We ran HSE06-D3(BJ)//r²SCAN+rVV10 on the etch step (*Ge)2(*GeCl)GeCl + Cl(g) → (*Ge)2GeCl2 + *GeCl• (Cl• breaking the Ge-Ge dimer bond) on (2×1)-reconstructed Ge(100) carrying one Cl on every dimer atom (simulation cell with a 1.28 nm² cross-section parallel to the surface) (remark: not checked against measurements; without the halogen atom's spin-orbit coupling) and found that its reaction energy (from the separated reactants to the product) is -1.67 eV.
When a surface Zn atom (bonded to 3 O, and to As of the adsorbate; 1.6 Å below the adsorbate-free surface's top heavy atom) beside intact adsorbed AsH3 on bare amorphous InGaZnO4 (coverage 0.86 per nm²) is calculated with HSE06 ΔSCF on r²SCAN+rVV10 geometries (remark: its lab check passed, but had no case like this; one small patch, and a learned potential made the glass), the core-level Zn 2p3/2 binding-energy shift (relative to the substrate's own line) is 0.52 eV.
We ran r²SCAN+rVV10 on Mo on W's site beside a vacancy of Se in free-standing monolayer 2H-WSe2 (remark: not checked against measurements) and found that its binding energy (positive if they attract) (between neutral defects) is -0.03 eV.
We ran LDA on P42/nmc tetragonal HfO₂ containing 50% zirconium on the metal sites (relaxed lattice parameters and positions (zero stress), one Hf₁₆Zr₁₆O₆₄ SQS, no configurational averaging) and found that its shortest edge of the pseudocubic cell is 5.017 Å, its middle edge of the pseudocubic cell is 5.017 Å and its longest edge of the pseudocubic cell is 5.107 Å.
When the reaction SiH3Cl(g) → SiH2Cl* + H* (dissociative adsorption) at the two atoms of one dimer (bare Ge and bare Ge) on H-terminated Si(001)-(2×1) except at the reaction site (cell cross-section 2.36 nm² parallel to the surface) is calculated with transition-state theory on HSE06-D3(BJ)//r²SCAN+rVV10 (remark: r2SCAN+rVV10 missed its lab check on barriers), the log10 of the rate constant of crossing the barrier in s⁻¹ (from the adsorbed state, 800 °C) is 10.5 and the log10 of the rate constant of crossing the barrier in s⁻¹ (from the adsorbed state, 1000 °C) is 10.8.
We ran PBEsol + Landauer transport on the Σ35 (513)[11-2] symmetric tilt grain boundary in fluorite CoSi2 (remark: the same calculation in r2SCAN missed its lab check on pure metals' clean boundaries) and found that its specific resistance is 2.76 fΩ m², its mean electron reflection probability is 69.1 % and its Landauer conductance per area is 0.2503 ×10¹⁵ S/m².
We ran harmonic transition-state theory on RPBE//rev-vdW-DF2 on the reaction HCO* → CH* + O* on Al/Rh-terminated RhAl(110) and found that its log10 of the forward rate constant in s⁻¹ (200 °C) is -0.7, its log10 of the forward rate constant in s⁻¹ (300 °C) is 1.7, its log10 of the forward rate constant in s⁻¹ (400 °C) is 3.3 and its log10 of the backward rate constant in s⁻¹ (300 °C, per site at unit coverages) is 2.4.
When wurtzite GaN alloyed with Zn and Hf at 8.33% and 8.33% of the cation sites, respectively (relaxed lattice parameters and positions (zero stress), one Ga₄₀Zn₄Hf₄N₄₈ SQS, no configurational averaging) is calculated with LDA (remark: the same calculation in r2SCAN+rVV10 missed its lab check), the optical permittivity perpendicular to c is 6.01 and the optical permittivity along c is 6.26.
When the reaction MoHF₃(g) → MoHF₂(g) + F(g) is calculated with CCSD(T)//ωB97X-D3(BJ) (remark: not checked against measurements), the bond dissociation energy at 0 K is 5.17 eV.
We ran r²SCAN ΔSCF on r²SCAN+rVV10 geometries on an O atom (bonded to C and Al, and to Si of the surface) of intact adsorbed AlMe2(OiPr) on Si(100)-p(2×2) (clean, buckled dimers) (coverage 0.85 × 10¹⁴ cm⁻²) (remark: its lab check passed, but had no case like this; at best metastable, as a reacted form is lower) and found that its core-level O 1s binding energy (from the vacuum level of the adsorbate-free surface, calibrated to one measured line) is 537.60 eV.
We ran HSE06 on Dy-doped monoclinic HfO₂ (P21/c) with Dy on 12.5% of cation sites and charge-compensating vacancies on 3.12% of O sites (relaxed lattice parameters and positions (zero stress), one Hf₂₈Dy₄O₆₂ SQS, no configurational averaging) (remark: not checked against measurements; 4f levels left out) and found that its theoretical band gap (counting any defect levels) is 5.32 eV.
When gaseous AlI3 (name: aluminium triiodide) is calculated with B2GP-PLYP-D3(BJ)//ωB97X-D3(BJ), the vertical ionization energy is 9.40 eV and the adiabatic ionization energy is 9.28 eV.
We ran HSE06-D3(BJ)//r²SCAN+rVV10 on the reaction Ni* + F* + Hhfac(g) → Ni(hfac)* + HF(g) at a top Ni atom (originally bonded to 5 F) on NiF₂(110) (simulation cell with a 1.20 nm² cross-section parallel to the surface) (remark: not checked against measurements) and found that its reaction energy of the ligand's uptake is -0.59 eV.
When the etch step (*O)2TiF2 + HF(g) + H2O(g) → (*O)TiF3 + *OH + H2O(g) (HF breaking the Ti-O back bond, with H2O as the proton's relay; once the site has reacted with 1 HF; Ti in place of the reacting Si atom; the site also has a dative bond to *OH) on (101)-oriented α-cristobalite SiO₂ with 4.9 single surface silanol groups per square nanometer (computational cell spanning 1.63 nm² in the surface plane) is calculated with rev-vdW-DF2//r²SCAN+rVV10 (remark: not checked against measurements), the co-adsorption energy of both molecules before reaction (negative if bound) is -1.26 eV, the reaction energy (from the separated reactants to the separated products) is -0.39 eV, the reaction energy (from the separated reactants to the adsorbed products, before desorption) is -0.83 eV and the desorption energy of the gaseous product is 0.45 eV.
When a C atom (in CH3; bonded to 3 H, and to 3 Mo of the surface) of the adsorbed product of the step OMe* → O* + CH3* (earlier: OMe is adsorbed alone) on bare Mo(110) (coverage 0.89 per nm²) is calculated with RPBE ΔSCF on r²SCAN+rVV10 geometries (remark: not checked against measurements; the product may have lower forms), the core-level C 1s binding-energy shift (relative to C bonded to 3 H and O in gaseous MeOH, after adding the adsorbate-free surface's work function) is -3.81 eV.
When gaseous ZnMe2(PH3) (name: dimethyl(phosphine)zinc) is calculated with ωB97X-D3(BJ), the Hirshfeld charge on the Zn atom is 0.41 e, the Hirshfeld charge on each methyl ligand is -0.26 e and the Hirshfeld charge on the phosphine ligand is 0.11 e.